Sr3In2(SeO3)6 (R-3c) was studied in DFT (r2SCAN), where its n(O 2p) per atom summed over filled states equals 4.9 and its VBM-referenced center of mass of the occupied O 2p partial DOS equals -2.42 eV.
Within r²SCAN+rVV10, C5H5AlBr3N (P21/c) is found to have a n(C 2p) per atom summed over filled states of 2.8, a VBM-referenced center of mass of the occupied C 2p partial DOS of -4.47 eV, a n(Br 4p) per atom summed over filled states of 5.4 and a VBM-referenced center of mass of the occupied Br 4p partial DOS of -1.05 eV.
YPdAl (P21/m) was studied in DFT (r2SCAN), where its 4d-projected local density of states at the Fermi level per eV per yttrium atom equals 0.73, its 4d-projected local density of states at the Fermi level per eV per palladium atom equals 0.14 and its 3p-projected local density of states at the Fermi level per eV per aluminum atom equals 0.43.
Ta4Ni2C (Fd-3m) was studied in DFT (r2SCAN), where its 450 nm reflectance equals 51 %, its 550 nm reflectance equals 51 %, its 633 nm reflectance equals 52 % and its 650 nm reflectance equals 52 %.
MnAm2SbO7 (Imma) was studied in r²SCAN+U, where its magnitude of the Mn spin magnetic moment with spin-orbit coupling equals 3.74 μB, its magnitude of the Am spin magnetic moment with spin-orbit coupling equals 5.09 μB and its net μ_spin (SOC) equals 15.69 μB per formula unit.
Ca2NF (R-3m) was studied in DFT (r2SCAN), where its energy separation between the two highest valence bands equals 0.00 eV.
Within DFT (r2SCAN), SmPtGe (Pmmn) is found to have an E_f of -1.2 eV per atom.
LaMo2O7F (P2/c) was studied in r²SCAN + SOC, where its magnitude of the valence-band spin splitting equals 0.00 meV, its spin-splitting parameter α of the valence band equals 0.00 eV Å, its magnitude of the conduction-band spin splitting equals 0.00 meV and its coefficient α of the linear-in-k spin splitting in the conduction band equals 0.00 eV Å.